| compound | space group | case | theory | remark | result |
|---|---|---|---|---|---|
| AgCu4Zn5 | P4/mmm, No. 123 | (101) facet, 11.2 Å thick film | r2SCAN+SOC | doubtful: it includes the strain energy of another functional's geometry | surface energy per unit area 1.4 J/m2 |
| BaMg5Pt2 | Immm, No. 71 | - | GAM | - | density of states N(E) averaged over approximately E_F ± 0.2 eV 0.543 states/eV per atom |
| Mo3RuCo2Si3 | P3m1, No. 156 | (11-20) facet, 3.9 Å thick film | HSEsol | doubtful: it includes the strain energy of another functional's geometry | surface energy per unit area 2.4 J/m2 |
| Ca2IrSi | R3m, No. 160 | neutral Ir vacancy (V(Ir)), supercell size: 28 atoms | rSCAN | - | density of states N(E) averaged over approximately E_F ± 0.4 eV 0.698 states/eV per atom |
| Rb2NaMnF6 | I4/mmm, No. 139 | Ni replacing Mn (Ni(Mn)), 1 out of 4 | r2SCAN+rVV10 | doubtful: the moment doesn't fit the electron count, so bands are partly filled on this k-mesh | net spin magnetisation per cell 13.13 μ_B; maximum spin magnetic moment on a single atom 3.262 μ_B |
| NbPd2 | I4/mmm | (100) surface, 10.0 Å film | HSE06 | - | work function Φ 4.3 eV |
| Nb14RuPt | Cmmm, No. 65 | neutral Nb vacancy (V(Nb)) (site 2 of 6), supercell size: 32 atoms | r2SCAN-L | - | density of states N(E) averaged over approximately E_F ± 0.4 eV 0.964 states/eV per atom |
| Y2LuScO6 | P-6m2, No. 187 | - | r2SCAN+D3(BJ)-ATM | - | average volume per atom 14 Å^3/atom |
| InAl4P4As | R3m, No. 160 | (11-20) facet, 7.9 Å thick film | PBEsol+D3(BJ) | doubtful: it includes the strain energy of another functional's geometry | surface energy per unit area 1.1 J/m2 |
| Zr2TiIr2In3 | Amm2, No. 38 | (010) facet, 19.3 Å thick film | HISS | - | density of states N(E) averaged over approximately E_F ± 0.2 eV 0.390 states/eV per atom |
| Co3PdNi6 | P21/m, No. 11 | (010) facet, 7.0 Å thick film | HSE06 | - | magnetization M 1.2 μB/atom |
| BaPdSbO6 | P312 | (11-20) surface, 5.3 Å film | HSE06 | - | computed energy gap 0.0 eV |